{"compound": "TbAgPd6O8", "space_group": "No. 200", "method": "HSE06", "remark": "4f levels left out", "theoretical least direct gap [eV]": 0.50}
{"compound": "CdInAsS", "space_group": "No. 31", "method": "HSE06", "theoretical least direct gap [eV]": 0.86}